compound & method & remark & log10 of the site-normalized backward rate constant in s⁻¹ at unit coverages, 300 °C \\
\hline
the reaction Mo(PF2)2(PF3)2* → Mo(PF2)2(PF3)* + PF3* on Mo(110) & harmonic transition-state theory on optB88-vdW//rev-vdW-DF2 & the same calculation in rev-vdW-DF2 missed its lab check on barriers; a ligand is bound by another atom than usual; only an estimate, as no saddle converged & 3.6 \\